Simulation summary

crystal  space group  method  result
Sn2Al3FeZr3  P-62m  r2SCAN  Sn 5s orbital occupancy per atom 1.2; Sn 5s-band center vs. E_F (occupied states) -8.63 eV; Sn 5p orbital occupancy per atom 3.0; Sn 5p-band center vs. E_F (occupied states) -3.45 eV
YAlS3  R-3  r2SCAN  Y 4d orbital occupancy per atom 1.7; Al 3p orbital occupancy per atom 1.6; S 3p orbital occupancy per atom 4.8; occupied S 3p band center relative to the valence band maximum -1.97 eV
AgCa2F6  P-1  r2SCAN  Ag 4d orbital occupancy per atom 9.3; occupied Ag 4d band center relative to the valence band maximum -2.11 eV; F 2p orbital occupancy per atom 5.7; occupied F 2p band center relative to the valence band maximum -2.62 eV
YRu2Al2B  P4/mmm  r2SCAN  Y 4d orbital occupancy per atom 2.0; Y 4d-band center vs. E_F (occupied states) -2.52 eV; Ru 4d orbital occupancy per atom 7.4; Ru 4d-band center vs. E_F (occupied states) -2.85 eV; Al 3p orbital occupancy per atom 2.1; Al 3p-band center vs. E_F (occupied states) -3.08 eV
Y10RuAl3  P63/mmc  r2SCAN  Y 4d orbital occupancy per atom 2.0; Y 4d-band center vs. E_F (occupied states) -1.32 eV; Ru 4d orbital occupancy per atom 7.5; Ru 4d-band center vs. E_F (occupied states) -2.23 eV; Al 3p orbital occupancy per atom 2.4; Al 3p-band center vs. E_F (occupied states) -1.86 eV
NiK6Si2O8  P-1  r2SCAN+U  K 3p orbital occupancy per atom 6.0; occupied K 3p band center relative to the valence band maximum -12.69 eV; Ni 3d orbital occupancy per atom 8.5; occupied Ni 3d band center relative to the valence band maximum -1.23 eV; Si 3p orbital occupancy per atom 0.9; occupied Si 3p band center relative to the valence band maximum -3.87 eV
CaBaGeSe4  P21/m  r2SCAN+rVV10  Ba 5p orbital occupancy per atom 6.0; occupied Ba 5p band center relative to the valence band maximum -12.87 eV; Ge 4s orbital occupancy per atom 1.2; occupied Ge 4s band center relative to the valence band maximum -9.77 eV; Ge 4p orbital occupancy per atom 2.3; Se 4p orbital occupancy per atom 4.9
Zn11PdBa  C2/m  r2SCAN  Ba 5p orbital occupancy per atom 6.0; Ba 5p-band center vs. E_F (occupied states) -13.20 eV; Pd 4d orbital occupancy per atom 9.6; Pd 4d-band center vs. E_F (occupied states) -3.42 eV; Zn 3d orbital occupancy per atom 10; Zn 3d-band center vs. E_F (occupied states) -7.58 eV
Ba2CuAg  R3m  r2SCAN+rVV10  Ba 5p orbital occupancy per atom 6.0; Ba 5p-band center vs. E_F (occupied states) -14.44 eV; Cu 3d orbital occupancy per atom 9.9; Cu 3d-band center vs. E_F (occupied states) -2.78 eV; Ag 4d orbital occupancy per atom 9.9; Ag 4d-band center vs. E_F (occupied states) -5.29 eV
Ca2GaAlO5  Cmc21  r2SCAN  O 2p orbital occupancy per atom 5.2; occupied O 2p band center relative to the valence band maximum -1.96 eV
C12H15Br3  P-1  r2SCAN+rVV10  C 2p orbital occupancy per atom 3.1; H 1s orbital occupancy per atom 0.7; occupied H 1s band center relative to the valence band maximum -5.14 eV; Br 4p orbital occupancy per atom 5.2; occupied Br 4p band center relative to the valence band maximum -1.84 eV
InRbP2S7  C2  r2SCAN+rVV10  Rb 4p orbital occupancy per atom 6.0; occupied Rb 4p band center relative to the valence band maximum -10.00 eV; In 5s orbital occupancy per atom 0.9; occupied In 5s band center relative to the valence band maximum -5.99 eV; In 5p orbital occupancy per atom 1.6; P 3p orbital occupancy per atom 2.8